First-principles data

Crystal	Symmetry	Theory	Highest spin magnetic moment among all atomic sites [μB]
monoclinic magnesium vanadium oxide Mg₃VO₄	P2/c	PBEsol	2.012
rhombohedral yttrium titanium bromide YTiBr₆	R3	HSE06+D3(BJ)	0.901